Task: estimate the DFT (PBE) result for a two-dimensional crystal of MgI2.
Answer: ionization potential (IP) 6.28 eV